Computed values

compound  symmetry  case  method  remark  result
CeAuGe  P6_3mc, No. 186  -2.4% biaxial strain in the (11-20) plane, other dimensions held  DFT (PBEsol)  doubtful  total energy per atom referenced to zero strain 18.08 meV atom⁻¹
KTlAu2I4  I222, No. 23  -3.6% biaxial strain in the (010) plane  DFT (r2SCAN)  -  total energy per atom referenced to zero strain 5.501 meV atom⁻¹; average of the two in-plane principal stresses (tension taken as positive) -0.638 GPa
MoGe2  P6_222, No. 180  +1.5% biaxial strain in the (0001) plane, other dimensions held  r²SCAN0  -  total energy per atom referenced to zero strain 8.744 meV atom⁻¹; average of the two in-plane principal stresses (tension taken as positive) 6.127 GPa
Co3Al4  I4/mmm, No. 139  +1.5% biaxial strain in the (001) plane  SevenNet-0 (machine-learned potential)  -  total energy per atom referenced to zero strain 3.303 meV atom⁻¹; average of the two in-plane principal stresses (tension taken as positive) 2.893 GPa
TiTaFeCo  F-43m, No. 216  -1% biaxial strain in the (001) plane  MACE-MPA-0 (machine-learned potential)  -  total energy per atom referenced to zero strain 1.673 meV atom⁻¹; average of the two in-plane principal stresses (tension taken as positive) -1.909 GPa
AgAl4  R-3m  -2.4% uniaxial strain along [1-100]  EAM (force field)  -  total energy per atom referenced to zero strain 2.763 meV atom⁻¹; longitudinal stress in uniaxial tension (+) or compression (−) -2.285 GPa
La3NbO7  Cmcm, No. 63  +1.6% uniaxial strain along [010]  DFT (PBEsol)  -  total energy per atom referenced to zero strain 1.409 meV atom⁻¹; longitudinal stress in uniaxial tension (+) or compression (−) 2.133 GPa
Sc6AsN5  P31m  +1% biaxial strain in the (0001) plane  SOGGA  -  total energy per atom referenced to zero strain 0.581 meV atom⁻¹; average of the two in-plane principal stresses (tension taken as positive) 0.539 GPa
Ga4PAsSb2  Cm, No. 8  +6.75% shear strain between [001] and [010]  DFT (r2SCAN)  -  total energy per atom referenced to zero strain 15.11 meV atom⁻¹; shear component of the stress tensor 2.860 GPa
GaAl4P4As  R3m, No. 160  +2.4% shear strain between [0001] and [11-20]  PET-MAD-S 1.6 (machine-learned potential)  -  total energy per atom referenced to zero strain 1.471 meV atom⁻¹; shear component of the stress tensor 0.959 GPa
YSc3In2N6  Amm2, No. 38  -1.2% biaxial strain in the (001) plane  PET-OMAD-S (machine-learned potential)  -  total energy per atom referenced to zero strain 3.841 meV atom⁻¹; average of the two in-plane principal stresses (tension taken as positive) -4.288 GPa
Bi2O2Se  I4/mmm, No. 139  +0.75% shear strain between [001] and [100]  PET-OMAD-S+D3(BJ) (machine-learned potential)  -  total energy per atom referenced to zero strain 0.072 meV atom⁻¹; shear component of the stress tensor 0.183 GPa
AlNi  C2/m, No. 12  -3% biaxial strain in the (001) plane  MACE-MPA-0 (machine-learned potential)  -  total energy per atom referenced to zero strain 20.35 meV atom⁻¹; average of the two in-plane principal stresses (tension taken as positive) -8.360 GPa
W5Mo  C2/m, No. 12  +3.6% biaxial strain in the (100) plane, other dimensions held  PET-OMat-S (machine-learned potential)  -  total energy per atom referenced to zero strain 79.50 meV atom⁻¹; average of the two in-plane principal stresses (tension taken as positive) 20.32 GPa
corundum-type In2O3  R-3c, No. 167  +0.75% shear strain between [0001] and [1-100]  DFT (r2SCAN)  -  total energy per atom referenced to zero strain 0.143 meV atom⁻¹; shear component of the stress tensor 0.495 GPa
V7Rh  I4/mmm  -3% biaxial strain in the (001) plane, other dimensions held  DFT (r2SCAN)  doubtful  total energy per atom referenced to zero strain 39.32 meV atom⁻¹